Calculated properties

face-centred cubic iridium (111) surface carrying one sulfur adatom per surface cell, surface cell area 102 Å² / PBEsol + Boltzmann transport (remark: the same calculation in r2SCAN missed its lab check) / fraction of drift momentum lost in surface scattering, 1 - p (0 if specular) 0.728 / excess resistivity × film thickness per surface, thick-film limit 4.28 μΩ cm nm / cross section for diffuse scattering per defect 19.7 Å² / Δ(ρt)/n$_d$ with n$_d$ in nm⁻² (clean surface as reference) 1.16 μΩ cm nm